DFT results

r2SCAN+D4 run on Sr2CuSi2O7 [#113] finished: net moment = 0.08 μB per atom